Compound & Case & Method & Remark & Stable charge state at the VBM of 4H-SiC [e] & Stable charge state at the CBM of 4H-SiC [e] \\
\hline
interstitial H near the interface of nitrided SiO2 on 4H-SiC(11-20) & 3.8 Å into the 4H-SiC from interface 2, bonded to 1 C + 1 Si at charge +1, bonded to 3 Si at charge -1 & HISS & one site in one model; shallow levels aren't counted & 1 & -1 \\